Computed values

beta-Ga2O3 (C2/m), Li on Ga's site next to interstitial H, charge +1, spin 1, on the Ga site with 4 O at a mean 1.84 Å, about Cs symmetry, nucleus: Li with 4 O at 1.84 to 1.96 Å and 1 H at 2.11 Å, part of the defect, 1.88 Å from the atom with the most spin by r2SCAN on HSE06 geometries -> a$_{iso}$(⁷Li) -3.25 MHz, ⁷Li dipolar hyperfine coupling T (A∥ = a$_{iso}$ + 2T) 1.38 MHz, ⁷Li quadrupole coupling constant (QCC) 0.17 MHz, net unpaired spin inside the atomic Voronoi polyhedron -0.008 electrons
wurtzite gallium mononitride (P6$_{3}$mc, #186), Mn–Li complex (Mn$_{Ga}$–Li$_{i}$), charge +1, spin 2, about C1 symmetry, nucleus: Li with 3 N at 1.93 to 1.97 Å, 5 Ga at 2.33 to 2.44 Å and 1 Mn at 2.35 Å, part of the defect, 2.35 Å from the atom with the most spin by PBEsol on HSE06 geometries -> a$_{iso}$(⁷Li) 1.82 MHz, ⁷Li dipolar hyperfine coupling T (A∥ = a$_{iso}$ + 2T) 2.24 MHz, ⁷Li quadrupole coupling constant (QCC) -0.15 MHz, net unpaired spin inside the atomic Voronoi polyhedron 0.030 electrons